An In atom (with a share of the trapped electrons; neighbours O at 2.18, 2.24, 2.30 and 2.30 Å; nearest metal Zn at 3.05 Å; 1.75 Å from the defect) at an O vacancy (charge 0; the missing O was bonded to 2 In and 1 Zn; nearest metals In at 1.7 Å, In at 2.2 Å, Zn at 2.4 Å, In at 3.0 Å and In at 3.1 Å) in amorphous multicomponent oxide with In, Ga and Zn cations in a mole ratio of 2:1:3 was studied in LAK on r2SCAN geometries (remark: such values missed their lab check, which had only other elements; a learned potential made the glass), where its ¹¹⁵In nuclear quadrupole coupling constant (C_Q) equals -203 MHz and its quadrupolar asymmetry parameter ηQ equals 0.48.

Within HSE06 on r2SCAN geometries, an In atom (bonded to 6 O; to 5 O without the defect; 3.68 Å from the defect) at interstitial H (charge -1; as H on metal; nearest metals In at 1.9 Å, In at 1.9 Å, In at 2.5 Å, In at 3.1 Å and In at 3.4 Å) in amorphous In-Zn mixed oxide with a molar In-to-Zn ratio of 2:1 (remark: such values missed their lab check, which had only other elements; a learned potential made the glass; the structure isn't a minimum in HSE06; usually not the lowest form at this charge; includes a lasting rearrangement of the glass; the sign means little, as η is near 1) is found to have a ¹¹⁵In nuclear quadrupole coupling constant (C_Q) of -135 MHz.